Simulation summary

ordered Cd0.5Zn0.5Te (No. 156), (11-20) surface, 4.5-Å-thick slab
functional: PBE+D4
surface energy per unit area: 0.31 J m-2